Computed values

Co6Sn5Al [Cmmm, #65], +1.2% biaxial strain parallel to (010)
functional: DFT-PBEsol
magnetization M: 0.32 μ_B/atom

K3Ag2AuAs2 [C2/m, #12], -2.4% biaxial strain parallel to (001)
functional: DFT-r2SCAN
maximum first-shell bond length around arsenic: 2.566 Å
lattice strain Δd/d0 of the (001) planes: 1.823 %

TlSnSbBr6 [P312, #149], -2.4% biaxial strain parallel to (0001)
functional: DFT-HSE06
lattice parameter a: 7.306 Å
lattice parameter c: 7.593 Å
crystal density: 4.372 g/cm³
mean nearest-neighbour distance: 2.888 Å
smallest first-neighbour distance of antimony: 2.807 Å
maximum first-shell bond length around antimony: 2.807 Å

Sr2RuAlO6 [Fm-3m, #225], -1% biaxial strain parallel to (001)
functional: DFT (LDA)
remark: not the ground state
density of states within about 0.2 eV of the Fermi energy: 0.537 states/eV per atom
spin polarization near the Fermi level: -3.31 %
highest spin magnetic moment among all atomic sites: 0.816 μB

VPt3Se6Te2 [P3m1, #156]
functional: r2SCAN+D3(BJ)
remark: doubtful: the cells may differ in a second way, such as a distortion that only some of them made, so their differences needn't come from the stated change
density of states within about 0.4 eV of the Fermi energy: 0.397 states/eV per atom

Ti2Cr2CN3 [Cmm2, #35], uniaxial strain ∥ [001]: +1.5%, transverse dimensions constant
functional: PBEsol+DMFT
max. long-lived d moment (PM state): 2.545 μB
maximum instantaneous local moment of a d shell: 2.899 μB

tantalum monoarsenide (TaAs) [I4_1md, #109], shear strain of +3.6% between the [110] and [001] directions
functional: SOGGA
calculated Eg: 0.00 eV

Ga3AlPAs3 [P3m1, #156], -1% biaxial strain parallel to (10-10)
functional: DFT-r2SCAN
me*: 0.16 m_e